compound & symmetry & system & method & remark & formation energy [eV] \\
\hline
Al$_{2}$CS & #160 & neutral missing Al atom (v$_{Al}$) (4-fold site), (0001) biaxial strain ε = -2% (indexed on the ordered crystal's axes), 28 atoms per cell, elemental reference states & PBE & - & 3.8 \\
GaAlSb2 & Cm & neutral Al-on-Sb antisite (next to 1 Al and 3 Ga), under -1% of biaxial strain in the (11-20) plane, 32-atom cell, from the pure elements & PET-MAD-S 1.6 (machine-learned potential) & - & 1.9 \\
ordered HfGe$_{0.5}$Si$_{0.5}$O$_{4}$ & #119 & neutral missing Hf atom (v$_{Hf}$) (site 1 of 2), 36-site supercell, all Δμ = 0 relative to the elemental phases & rSCAN & doubtful: it includes the strain energy of another functional's geometry & 19.9 \\
ZnCd2Hg3S3Te3 & Cm & neutral Te-on-Hg antisite (site 2 of 2), 36-atom cell, from the pure elements & PBEsol & - & 1.8 \\
ordered GaTe$_{0.375}$Se$_{0.375}$S$_{0.25}$ & #6 & neutral missing Te atom (v$_{Te}$) (site 2 of 3), 32-site supercell, all Δμ = 0 relative to the elemental phases & LDA & doubtful: it includes the strain energy of another functional's geometry & 2.4 \\
TaNb$_{2}$TiC$_{4}$ & #10 & neutral antisite Nb on the Ti sublattice (Nb$_{Ti}$), 32-site supercell, all Δμ = 0 relative to the elemental phases & MACE-MPA-0 (machine-learned potential) & - & 0.9 \\
Al$_{2}$MgSiO$_{6}$ & #164 & neutral antisite Mg on the Si sublattice (Mg$_{Si}$), 40-site supercell, all Δμ = 0 relative to the elemental phases & SevenNet-0+D3(BJ) (machine-learned potential) & - & 2.4 \\
Al$_{5}$Ni$_{3}$Co$_{2}$ & #65 & neutral antisite Al on the Ni sublattice (Al$_{Ni}$) (site 1 of 2), 40-site supercell, all Δμ = 0 relative to the elemental phases & LDA & doubtful: it includes the strain energy of another functional's geometry & 1.5 \\
Pd$_{6}$FeMn & #225 & neutral missing Pd atom (v$_{Pd}$), 32-site supercell, all Δμ = 0 relative to the elemental phases & PBE & - & 1.5 \\
HfSSe & - & neutral Se-on-S antisite (site 1 of 3) in a sheet, 27-atom cell, from the pure elements & LDA & - & 0.6 \\
ordered HfVGe$_{0.5}$Si$_{0.5}$ & #99 & neutral antisite Ge on the Si sublattice (Ge$_{Si}$), 24-site supercell, all Δμ = 0 relative to the elemental phases & LDA & doubtful: it includes the strain energy of another functional's geometry & 0.3 \\
Ga$_{2}$CuLiS$_{4}$ & #121 & neutral missing Ga atom (v$_{Ga}$), 32-site supercell, all Δμ = 0 relative to the elemental phases & PBEsol & - & 4.3 \\
KNaSbNbO$_{6}$ & #216 & neutral missing Na atom (v$_{Na}$), 40-site supercell, all Δμ = 0 relative to the elemental phases & PBE & - & 3.9 \\
ordered Al$_{1.5}$Ga$_{0.5}$O$_{3}$ & #8 & neutral missing O atom (v$_{O}$) (site 2 of 6), 30-site supercell, all Δμ = 0 relative to the elemental phases & r2SCAN+D3(BJ)-ATM & doubtful: it includes the strain energy of another functional's geometry & 6.5 \\
TeSe & #3 & neutral missing Se atom (v$_{Se}$) (next to 1 Se and 1 Te), selenium-rich, 24 atoms/cell & r2SCAN+D3(BJ) & doubtful & 1.1 \\
Sn$_{2}$PbBaO$_{6}$ & #38 & neutral missing Sn atom (v$_{Sn}$), 30-site supercell, all Δμ = 0 relative to the elemental phases & revPBE+D3(BJ) & doubtful: it includes the strain energy of another functional's geometry & 7.3 \\
AlGaS$_{3}$ & #2 & neutral missing S atom (v$_{S}$) (next to 1 Al and 2 Ga), 30-site supercell, all Δμ = 0 relative to the elemental phases & PBE+D4 & doubtful: it includes the strain energy of another functional's geometry & 2.3 \\
SnSiO4 & Cmmm & neutral Sn vacancy, under +1% of biaxial strain in the (001) plane ({001} on the underlying tetragonal axes), 24-atom cell, from the pure elements & PBEsol & doubtful & 9.4 \\
ordered Sn$_{0.125}$Si$_{0.875}$C & #6 & neutral H interstitial defect (H$_{i}$), 32-site supercell, all Δμ = 0 relative to the elemental phases & SCAN & doubtful: it includes the strain energy of another functional's geometry & 2.9 \\
LaB6 & Pm-3m & neutral La vacancy, 28-atom cell, B-rich & r2SCAN & - & 0.0 \\
Ti$_{3}$NbSi$_{4}$ & #47 & neutral missing Nb atom (v$_{Nb}$), 32-site supercell, all Δμ = 0 relative to the elemental phases & PET-MAD-S 1.6 (machine-learned potential) & - & 1.5 \\
ordered Sn$_{0.25}$Si$_{0.75}$C & #156 & neutral missing Sn atom (v$_{Sn}$), (0001) biaxial strain ε = -1.5% (indexed on the ordered crystal's axes), 32 atoms per cell, elemental reference states & PBE+D3 & doubtful: it includes the strain energy of another functional's geometry & 2.8 \\
SnAlLi$_{5}$Ag & #160 & neutral missing Li atom (v$_{Li}$) (next to 3 Ag, 3 Al, 7 Li and 1 Sn), 32-site supercell, all Δμ = 0 relative to the elemental phases & PBEsol & doubtful & 1.1 \\
ordered GaTe$_{0.5}$Se$_{0.5}$ & - & neutral antisite Ga on the Se sublattice (Ga$_{Se}$) in a sheet, 36-site supercell, all Δμ = 0 relative to the elemental phases & PBEsol & doubtful: it includes the strain energy of another functional's geometry & 2.5 \\